Computed values

PbSiP2 (I-42d, no. 122); PET-OMAD-S (machine-learned potential); formation enthalpy: -0.01 eV per atom
palladium silicide Pd2Si (Immm, no. 71); r²SCAN-L (remark: doubtful: it includes the strain energy of another functional's geometry); formation enthalpy: -0.39 eV per atom [measured: Pd2Si (P-62m): formation enthalpy -240.2 kJ/mol]
Rh2Ni2MgIn3 intermetallic (Fmmm, no. 69); PBEsol; formation enthalpy: -0.31 eV per atom
InGaAl4N4P2 (Cm); SevenNet-l3i5 (machine-learned potential); formation enthalpy: -0.50 eV per atom